{"compound": "bare C54-TiSi2(001)", "system": "surface Ti atom (bonded to 8 Si, and to N of the adsorbate; 0.1 Å above the adsorbate-free surface's top heavy atom; one of 2 alike) beside reacted TiCp(NMe2)3 (split into C6H18N3Ti (on Si and Ti) and C5H5 (on Ti)), coverage 0.64 per nm²", "method": "r2SCAN ΔSCF on r2SCAN+rVV10 geometries", "remark": "its lab check passed, but had no case like this; the thin slab distorts; the surface is metastable, as it has a lower form; its calibration, in a metal, may not carry over; other products may be lower", "core-level Ti 2p3/2 binding energy (from the Fermi level, calibrated to one measured line) [eV]": 454.10}
{"compound": "TiN(111) with a full NH adlayer extending the nitrogen sublattice", "system": "surface Ti atom (bonded to 3 N, and to N of the adsorbate; 0.7 Å above the adsorbate-free surface's top heavy atom) beside intact adsorbed NH2, adsorbate coverage of 1.08 per nm²", "method": "r2SCAN ΔSCF on r2SCAN+rVV10 geometries", "remark": "its lab check passed, but had no case like this; an idealized termination; its calibration, in a metal, may not carry over; at best metastable, as a reacted form is lower; a bond of the surface opens", "core-level Ti 2p3/2 binding energy (from the Fermi level, calibrated to one measured line) [eV]": 455.59}
{"compound": "bare (0001)-oriented titanium surface", "system": "surface Ti atom (bonded to 9 Ti, and to S of the adsorbate; 0.1 Å below the adsorbate-free surface's top heavy atom) beside reacted EtSH (split into C2H5S (on Ti) and H (on Ti)), adsorbate coverage of 0.84 per nm²", "method": "RPBE ΔSCF on r2SCAN+rVV10 geometries", "remark": "its lab check passed, but had no case like this; other products may be lower", "core-level Ti 2p3/2 binding energy (from the Fermi level, calibrated to one measured line) [eV]": 453.53, "core-level Ti 2p3/2 binding-energy shift (relative to the substrate's own line) [eV]": -0.21}
{"compound": "TiO2(101) (anatase, clean surface)", "system": "surface Ti atom (bonded to 5 O; 4.5 Å below the adsorbate-free surface's top heavy atom) beside reacted XeF2 (split into Xe (with no bond to the surface) and 2 × F (on Ti)), adsorbate coverage of 0.86 per nm²", "method": "HSE06 ΔSCF on r2SCAN+rVV10 geometries", "remark": "its lab check passed, but had no case like this; its calibration, in a metal, may not carry over; other products may be lower; less sure for a transition metal in a compound", "core-level Ti 2p3/2 binding energy (from the vacuum level of the adsorbate-free surface, calibrated to one measured line) [eV]": 463.51}